Crystal & Symmetry & Case & Functional & Remark & Result & expt. \\
\hline
Al5MoNbTi & P4/mmm & - & PET-OMat-S (machine-learned potential) & - & cell volume per atom 16.1 Å3/atom & - \\
Al2O6W & P-31m & - & r²SCAN & - & frequency of the lowest Γ-point optical mode (negative values denote imaginary frequencies) 263.3 cm^-1; lattice thermal conductivity in the c direction at 300 K 26.00 W/mK & - \\
Bi2F2STe & P3m1 & - & optPBE-vdW & - & CBM effective mass 0.47 m_e & - \\
CN3Nb2V2 & P4mm & - & PET-OMAD-S (machine-learned potential) & - & cell volume per atom 9.7 Å3/atom & - \\
perovskite AlCTi3 & - & under uniaxial strain of +2.25% in the [110] direction & WC & - & N(E) within ~0.2 eV of E_F 0.633 states/eV per atom & - \\
A15 Cr3Si & - & -2.4% (110) biaxial strain & PBEsol & - & frequency of the lowest Γ-point optical mode (negative values denote imaginary frequencies) 221.0 cm^-1 & - \\
Si6TiZr2 & C222 & - & PET-OMat-S (machine-learned potential) & - & cell volume per atom 16.0 Å3/atom & - \\
InO & I4/mmm & - & PBEsol on HSE06 bands + spin-orbit coupling & - & directionally averaged electron mobility at 300 K 651.2 cm2/V·s; 300 K electron mobility parallel to the basal plane 447.8 cm2/V·s; μ_e,∥c (300 K) 1058 cm2/V·s; directionally averaged hole mobility at 300 K 75.22 cm2/V·s; mobility of holes parallel to the basal plane at T = 300 K 7.822 cm2/V·s; c-axis hole mobility at 300 K 210.0 cm2/V·s & - \\
Ag3P & Pmmn & - & MACE-MPA-0 (machine-learned potential) & - & cell volume per atom 17.4 Å3/atom & - \\
InGa2Al2Sb5 & I-4m2 & - & vdW-DF-C09 & doubtful: the gap is so narrow that the bands may be inverted & CBM effective mass 0.02 m_e & - \\
Br6K2LaRb & R3 & - & N12 & - & cell volume per atom 42.3 Å3/atom & - \\
Nb3Ti & P4/nmm & - & HSEsol & - & N(E) within ~0.2 eV of E_F 1.218 states/eV per atom & - \\
Au3BiSe4 & C2/m & fixed Ag3BiSe4 cell & PBEsol & without LO-TO splitting & top zone-centre optical mode 211 cm^-1 & - \\
Mg3V2O8 & Cmce & -0.5% biaxial strain in the (001) plane & DD-RSH-CAM & - & calculated smallest valence-to-conduction band gap at the same k-point 7.004 eV & unstrained Mg3V2O8 (Cmce): optical gap = 3.85 eV (fundamental absorption boundary, optical absorption) \\
BaCaIn2O2Sr4 & I4/mmm & - & MACE-MPA-0 (machine-learned potential) & doubtful: the cell and its end members may not have kept one structure & mixing energy relative to BaSr2InO and CaSr2InO in the P4/mmm structure 10.17 meV atom⁻¹ & - \\
Al2As3In & I-4m2 & - & LDA & - & cell volume per atom 23.9 Å3/atom & - \\